Calculations on Ir substituting for Pb in galena (PbS) (Fm-3m) (25% Ir) with r²SCAN+rVV10 yield a cell parameter a of 5.821 angstrom, a ⟨dNN⟩ (dopant site, 6-fold coordination) of 2.780 angstrom and a relative change in volume per atom of -10.31 %.
Calculations on a 2D form of Ga2Mg2S5 (P-3m1, no. 164) (1 layer) with HSE06+D3 yield a computed lowest direct band-gap energy E_dir of 2.569 eV and a harmonic mean of the directional hole effective masses of 0.579 mₑ.